Crystal; Case; Method; Distance from the W solute to the nearest Si atom [Å]; Distance from the W solute to the nearest Ni atom [Å]; q_Bader of the W solute [e]; W solute Voronoi volume [Å³]
W on the Ni site at the (110) twin boundary in MnP-type NiSi; most stable site, one solute atom per 0.68 nm²; r2SCAN; 2.40; 2.61; 0.21; 12.6